DFT results

rhombohedral Sb3Se4 (#166) by r²SCAN+D3(BJ) => lattice constant a 4.197 Å, lattice constant c 37.11 Å, density 5.995 g/cm³, mean distance to the nearest neighbour 2.838 Å